Computed values

compound	case	method	remark	result
cubic Sc2O3	H interstitial paired with Al incorporated on the Sc sublattice, charge state +1, C1 symmetry	PBEsol at r2SCAN's lattice	-	bond length H-O (at the defect) 1.015 Å; distance H···O (to the nearest acceptor that the defect's H faces) 1.689 Å; mean distance from Al to 2 O neighbours (for the defect's Al) 1.928 Å
hydroxylated m-HfO2(-111) with terminal and bridging OH coverages of 2.3 and 2.3 nm⁻²	N atom (in C12H29N3Ta; bonded to C and Ta, and to Hf of the surface) of the adsorbed product of the step O-H* + Ta(NtBu)(NEt2)3 → O-Ta(NtBu)(NEt2)2* + HNEt2, at a coverage of 0.76/nm²	PBEsol ΔSCF on r2SCAN+rVV10 geometries	its lab check passed, but had no case like this; the product may have lower forms	core-level N 1s binding energy (from the vacuum level of the adsorbate-free surface, calibrated to one measured line) 401.65 eV